bare (10-10) surface of AlN, ordered monolayer of the thiol C11H24S (R-SH → RS* + H*, R = undecyl, H* on a surface anion), Γ = 2.59 molecules nm⁻², 2/cell
functional: optB88-vdW on rev-vdW-DF2 geometries
remark: this kind of calculation missed its lab check; such changes were mostly too negative
Φ_coated − Φ_uncoated (step in E_vac at zero band bending): -0.83 eV

adsorbate-free Pt(111) surface, ordered monolayer of the phosphonic acid C10H6F17O3P (R-PO(OH)2 → RPO3* + H2, R = 1H,1H,2H,2H-perfluorodecyl), Γ = 2.5 molecules nm⁻², 1/cell
functional: rev-vdW-DF2
remark: this kind of calculation missed its lab check; such changes were mostly too negative
Φ_coated − Φ_uncoated: 0.39 eV

clean hexagonal La2O3(0001), ordered monolayer of the carboxylic acid C7H6O2 (R-COOH → RCOO* + H*, R = phenyl, H* on a surface anion), Γ = 2.99 molecules nm⁻², 2/cell
functional: r2SCAN+rVV10 on rev-vdW-DF2 geometries
remark: this kind of calculation missed its lab check; such changes were mostly too negative; includes a rearrangement of the surface
Φ_coated − Φ_uncoated (step in E_vac at zero band bending): -0.95 eV

adsorbate-free Rh(111) surface, ordered monolayer of the amine C18H39N (R-NH2 → RNH2*, R = octadecyl), Γ = 4.6 molecules nm⁻², 2/cell
functional: BEEF-vdW on rev-vdW-DF2 geometries
remark: this kind of calculation missed its lab check; such changes were mostly too negative
Φ_coated − Φ_uncoated: -3.06 eV